DFT results

formula  system  theory  remark  result
clean Si(100)-p(2×2) surface with asymmetric dimers  C atom (in C6H7; bonded to H and 2 C; one of 4 alike) of reacted Pt(MeCp)Me3 (split into C8H13Pt (on Si) and CH3 (on Si)), areal coverage of 0.85 per square nanometer  HSE06 ΔSCF on r²SCAN+rVV10 geometries  not checked against measurements; other products may be lower; less sure, as electrons probably drifted into a level that the hole pulls down  core-level C 1s binding-energy shift (relative to C bonded to H, 2 C and Pt in gaseous Pt(MeCp)Me3, 1.43, 1.43 and 2.33 Å from its heavy neighbours) -0.63 eV
bare Mo(110)  C atom (bonded to 4 C) of intact adsorbed tBuCOOH, coverage 0.89 per nm²  PBEsol ΔSCF on r²SCAN+rVV10 geometries  not checked against measurements  core-level C 1s binding-energy shift (relative to C bonded to 4 C in gaseous tBuCOOH, after adding the adsorbate-free surface's work function) -1.17 eV